Computed values

Task: estimate the r²SCAN result for CuLi2Se4Ta in P-42m.
Answer: formation enthalpy -0.99 eV per atom

Q: What does r²SCAN give for ordered ScSe0.75S0.25 in R-3m?
A: The formation enthalpy is -1.89 eV per atom.